Calculations on FeCuRb2F6 (Fm-3m) with r2SCAN yield a maximum local magnetic moment of 3.90 μ_B, a magnetisation μ_0M of 0.00 T and an energy advantage of parallel spin alignment over the best alternative arrangement of -9 meV per magnetic atom.

Calculations on RhLi3Si (R-3m) with r²SCAN+rVV10 yield a ρ_calc of 3.78 g cm⁻³, an energy relative to competing phases of 35 meV/atom, an atomization energy per atom of 3.53 eV per atom and a DOS(E_F) of 0.36 per eV per atom.

With r2SCAN, we obtain for pentaniobium trisilicide (I4/mcm) a r2SCAN electron-phonon resistivity at 300 K in the lowest-resistivity direction of 24.06 uOhm cm, a resistivity ratio of the least conductive to the most conductive direction at the r2SCAN level of 1.08, a Ziman resistivity ρ_e-ph at T = 77 K (r²SCAN) of 2.73 uOhm cm, a temperature coefficient of resistivity (TCR) due to electron-phonon scattering at 300 K, calculated with r2SCAN of 0.388 % per K, a r2SCAN Drude scattering time τ at 300 K of 13.9 fs and a ħω_p (r²SCAN) of 3.73 eV.

With HSE06, we obtain for HfCaLi6O6 (R3) a calculated E_g^dir of 6.74 eV.

Calculations on Li5CsS3 (Cmcm) with r2SCAN yield a ΔE_f of -1.4 eV per atom.

With r²SCAN+rVV10, we obtain for monoclinic europium oxyhydroxide an atomic volume of 12 A^3/atom.

Calculations on MnCa2O3 (Immm) with r²SCAN+U yield an atomic volume of 13 A^3/atom.

Calculations on LiScZrO4 (Pnma) with r2SCAN yield a ρ_calc of 4.07 g cm⁻³, an energy relative to competing phases of 67 meV/atom and an atomization energy per atom of 6.63 eV per atom.

With r2SCAN, we obtain for BeZr2SiS (P-6m2) a ρ_calc of 5.20 g cm⁻³, an atomization energy per atom of 5.75 eV per atom and a DOS(E_F) of 0.251 per eV per atom.

Calculations on CuYSe2 (P2/m) with HSE06 yield a net magnetic moment μ of 0.0 Bohr magnetons per atom.

Calculations on AgNd5Se8 (I-4) with r2SCAN (remark: 4f levels left out) yield a calculated band gap of 1.7 eV.

Calculations on BiLuO2Se (P21/m) with HSE06 yield a calculated band gap of 2.7 eV.